Simulation summary

V_O with 2 added F near the a-HfO2/a-SiO2 interface, 2.7 Å into the amorphous HfO2 from interface 1 | r²SCAN (remark: one site in one model; includes a wider rearrangement of the stack; not checked against measurements) | binding energy (positive if bound) relative to 2 separate atoms of interstitial F 4.7 Å into the amorphous HfO2, Fermi level at the CBM of amorphous HfO2: -0.03 eV